Simulation summary

the La-Ni-Sn compound LaNi6Sn6 in Immm was studied in r²SCAN, where its 5s-projected electron count per Sn site in the occupied bands equals 1.4, its occupied Sn 5s band centre relative to EF equals -7.77 eV, its 5p-projected electron count per Sn site in the occupied bands equals 2.8 and its occupied Sn 5p band centre relative to EF equals -3.69 eV.